formula; case; method; remark; lower-bound estimate of the decadic logarithm of the uptake-rate ratio of TiN(100) to Al2O3 at 250 °C; lower-bound estimate of the decadic logarithm of the uptake-rate ratio of TiN(100) to Al2O3 at 400 °C; upper limit of the common logarithm of the ratio of the uptake rate on the (100) surface of TiN to that on Al2O3 at 250 °C; upper limit of the common logarithm of the ratio of the uptake rate on the (100) surface of TiN to that on Al2O3 at 400 °C
bare TiN(100) versus amorphous Al2O3 with 7.2 OH per nm²; "initial uptake of MoO2Cl2 after the inhibitor butyltrihydroxysilane (100 Pa; a full layer wherever it stays), precursor at 10 Pa"; transition-state theory on r²SCAN+rVV10 (no better than guessing on published processes); "this method missed its lab check on sticking probabilities; first steps on ideal surfaces, not a film's selectivity; one patch of a glass that a learned potential made; the limits are for a further step that takes 1 s or no time; the slab has a lower form; this approach missed its lab check on selectivity; uptake on Al2O3 may be too high; uptake on TiN(100) is rough"; -31.2; -27.6; -19.9; -15.9